DFT results

We ran ωB97M-V//ωB97X-D3(BJ) on gaseous Lu(OH)2 (name: dihydroxolutetium) and found that its Lu 6s share of the extra electron's orbital in the relaxed anion is 71 %, its Lu 5d share of the extra electron's orbital in the relaxed anion is 6 %, its share of the extra electron's orbital in the relaxed anion that lies outside the free atoms' occupied shells is 19 % and its root-mean-square radius of the extra electron's orbital in the relaxed anion is 2.6 Å.
When gaseous LuI2 (name: lutetium diiodide) is calculated with ωB97M-V//ωB97X-D3(BJ), the Lu 6s share of the extra electron's orbital in the relaxed anion is 65 %, the Lu 5d share of the extra electron's orbital in the relaxed anion is 19 %, the I 5p share of the extra electron's orbital in the relaxed anion is 6 %, the share of the extra electron's orbital in the relaxed anion that lies outside the free atoms' occupied shells is 11 % and the root-mean-square radius of the extra electron's orbital in the relaxed anion is 2.3 Å.
We ran ωB97M-V//ωB97X-D3(BJ) on gaseous LuOCl (name: chlorooxolutetium) and found that its Lu 6s share of the extra electron's orbital in the relaxed anion is 64 %, its Lu 5d share of the extra electron's orbital in the relaxed anion is 7 %, its share of the extra electron's orbital in the relaxed anion that lies outside the free atoms' occupied shells is 23 % and its root-mean-square radius of the extra electron's orbital in the relaxed anion is 2.4 Å.